DFT results

HSE06 gives orthorhombic Na3BaCa2P2Sb (space group Amm2, orthorhombic) (remark: doubtful: it includes the strain energy of another functional's geometry) a mixing energy relative to Na3Ba3P2Sb and Na3Ca3P2Sb in the P-62m structure of 10.46 meV atom⁻¹.

HSE06 predicts that Na3Ba2CaP2Sb (space group Amm2) (remark: doubtful: it includes the strain energy of another functional's geometry) has a mixing energy relative to Na3Ba3P2Sb and Na3Ca3P2Sb in the P-62m structure of 7.366 meV atom⁻¹.